DFT results

We ran r²SCAN on TiTa2Au [P4mm] and found that its Ti 3d partial density of states at the Fermi level per eV per Ti atom is 1.08, its Ta 5d partial density of states at the Fermi level per eV per Ta atom is 0.83 and its Au 5d partial density of states at the Fermi level per eV per Au atom is 0.19.
When La3Zn2As6 [C2/m] is calculated with r²SCAN, the La 5d partial density of states at the Fermi level per eV per La atom is 0.069, the La 4f partial density of states at the Fermi level per eV per La atom is 0.030, the Zn 3d partial density of states at the Fermi level per eV per Zn atom is 0.001, the As 4s partial density of states at the Fermi level per eV per As atom is 0.011 and the As 4p partial density of states at the Fermi level per eV per As atom is 0.12.
When Ca2PtZn3Ge4 [P-4m2] is calculated with r²SCAN, the Ca 3d partial density of states at the Fermi level per eV per Ca atom is 0.27, the Pt 5d partial density of states at the Fermi level per eV per Pt atom is 0.44, the Zn 3d partial density of states at the Fermi level per eV per Zn atom is 0.016, the Ge 4s partial density of states at the Fermi level per eV per Ge atom is 0.051 and the Ge 4p partial density of states at the Fermi level per eV per Ge atom is 0.44.
We ran r²SCAN on LaScAl2 [P4/mmm] and found that its La 5d partial density of states at the Fermi level per eV per La atom is 0.61, its La 4f partial density of states at the Fermi level per eV per La atom is 0.12, its Sc 3d partial density of states at the Fermi level per eV per Sc atom is 0.49 and its Al 3p partial density of states at the Fermi level per eV per Al atom is 0.24.